- Ga2SiBr6 (space group P-1, no. 2): r2SCAN+D4 volumetric mass density 3.46 g/cm3
- Rb2CoPdF6 (space group C2/m, no. 12): r2SCAN+U volumetric mass density 4.72 g/cm3, formation energy with respect to competing phases 44 meV per atom
- Sr4CaSb4 (space group Cmce, no. 64): r2SCAN+rVV10 ΔEf -1.25 eV atom⁻¹
- K2PdBr3F3 (space group R3m): r2SCAN+rVV10 magnetic moment 0.00 Bohr magnetons per atom
- NiSiF6 (space group R-3, no. 148): r2SCAN+U volumetric mass density 3.86 g/cm3, formation energy with respect to competing phases -25 meV per atom
- Pb5Bi2O8 (space group I4/mmm, no. 139): r2SCAN+rVV10 V/N 18.9 Å³/atom
- kesterite Cu2ZnSiS4 (space group I-4, no. 82): HSE06 bulk modulus calculated with the HSE06 hybrid functional 79 GPa, shear modulus calculated with the HSE06 hybrid functional 36 GPa, Young's modulus calculated with HSE06 94 GPa
- BaBeSi2Te6 (space group P1, no. 1): HSE06 computed minimum direct band gap 2.21 eV
- RbInSe2 (space group C2/c): HSEsol computed VBM–CBM gap 2.56 eV
- Lu2SnBr8 (space group P2, no. 3): optB86b-vdW magnetic moment 0.00 Bohr magnetons per atom
- TlAl(SO4)2 (space group P-3m1, no. 164): HSE06 computed minimum direct band gap 6.50 eV, volumetric mass density 3.92 g/cm3, formation energy with respect to competing phases 26 meV per atom
- Pt6S5Br2 (space group I-4m2, no. 119): HSE06+D3 computed minimum direct band gap 2.00 eV, volumetric mass density 9.75 g/cm3, formation energy with respect to competing phases 3 meV per atom